Computed values

SrMg4In8 (111) surface (I4/mmm) by r²SCAN -> surface energy 0.54 J/m²
HgBeSi2N4 (121) surface (I-4) by r²SCAN (remark: may be polar) -> surface energy 1.78 J/m²